DFT results

an extra In atom in amorphous MoN (relaxed from the largest voids, mean over sites) was studied in PBEsol on r2SCAN geometries (remark: not checked against measurements; a learned potential made the glass), where its solution energy relative to bulk In equals 1.14 eV. bismuth interstitial in amorphous Ti₄₇N₃₃O₂₀ (initial guess: largest voids, structure relaxed, mean across sites) was studied in DFT (r2SCAN) (remark: not checked against measurements; a learned potential made the glass), where its solution energy relative to bulk Bi equals 1.95 eV. Within DFT (r2SCAN), an extra Zn atom in amorphous La2O3 (charge 0, mean over cells' lowest sites) (remark: not checked against measurements; a learned potential made the glass; charge or spin leaves the guest in some cells; the glass settled further in some cells) is found to have a solution energy relative to bulk Zn of 1.22 eV and a solution energy referenced to the isolated Zn atom of -0.26 eV. Within rev-vdW-DF2 on r2SCAN+rVV10 geometries, one Kr atom in amorphous Sc2O3 (at one cell's lowest site, centred 0.6 Å from the nearest atom of the undisturbed glass, closest contact Kr to Sc 2.86 Å) (remark: not checked against measurements; a learned potential made the glass; bonds of the glass change) is found to have a ΔE_sol (free gas → dissolved state, negative if exothermic) of 1.37 eV.